MgV2O2F8, neutral vanadium vacancy (Vac(V)) in a sheet, 26-atom simulation cell / DFT-r2SCAN (remark: doubtful) / EA: 9.1 eV
HfZrTaS6, Br incorporated on the S sublattice (Br(S)) (next to 1 Hf and 2 Zr) in a sheet, 1 in every 18 substituted / DFT-r2SCAN / energy of substitution: 0.0 eV
Ge2Si3C3 (space group Pm) / PET-MAD-S 1.6 (machine-learned potential) / volume: 13 Å^3/atom
Hf4Co7Ge6 (space group Im-3m), Ni incorporated on the Co sublattice (Ni(Co)) (6-fold site), with 7.14% nickel / optB88-vdW / electronic density of states near the Fermi level (within about 0.4 eV): 0.547 states/eV per atom